With GGA-PBE, we obtain for a neutral Re vacancy defect (site 1 of 3) in Re7B3 (P63mc, No. 186) (in the rhenium-rich limit, using a cell of 40 atoms) an energy of formation of 1.52 eV.
Calculations on a neutral Bi vacancy defect in GeBi2Te4 (R-3m, No. 166) (28 atoms per supercell, pure elements as reference) with PET-MAD-S 1.6 (machine-learned potential) (remark: doubtful: it includes the strain energy of another functional's geometry) yield an energy of formation of 1.77 eV.